With rev-vdW-DF2, we obtain for a 5-atom Au cluster on bare Si(100), with buckled dimers (p(2×2)) (lowest form found, unreacted with the surface) (remark: the same calculation in r2SCAN+rVV10 missed its lab check) an excess energy per atom relative to the bulk metal of -0.08 eV and an average binding energy per atom of the supported cluster, free-atom reference (positive = bound) of 3.45 eV.